Within HSE06@PBE, tetragonal Ba2ZrPbO6 (space group I4/m) (+1.6% biaxial strain parallel to (001), zero out-of-plane strain) is found to have a computed lowest direct band-gap energy E_dir of 3.627 eV. ilmenite-type MnSnO3 (+3% biaxial strain parallel to (0001)) was studied in SCAN, where its computed lowest direct band-gap energy E_dir equals 0.517 eV.